{"compound": "wurtzite AlN", "space_group": "P63mc", "system": "S on N's site next to S on N's site, charge -1, spin 1/2, about Cs symmetry, nucleus: Al with 4 N at 1.86 to 1.89 Å, 4.96 Å from the atom with the most spin, mean of 2 alike", "method": "HSE", "remark": "the isotropic part lacks core polarization", "smallest-magnitude principal value of the ²⁷Al hyperfine tensor [MHz]": 31.3, "principal ²⁷Al hyperfine coupling of second-largest magnitude [MHz]": 31.4, "principal ²⁷Al hyperfine coupling of largest magnitude [MHz]": 35.9}
{"compound": "α-Al2O3", "space_group": "R-3c", "system": "Mo on Al's site, charge +1, spin 1, about C1 symmetry, nucleus: Al with 6 O at 1.82 to 2.01 Å, 2.87 Å from the atom with the most spin", "method": "HSE", "remark": "the isotropic part lacks core polarization", "smallest-magnitude principal value of the ²⁷Al hyperfine tensor [MHz]": 5.15, "principal ²⁷Al hyperfine coupling of second-largest magnitude [MHz]": 5.28, "principal ²⁷Al hyperfine coupling of largest magnitude [MHz]": 7.64}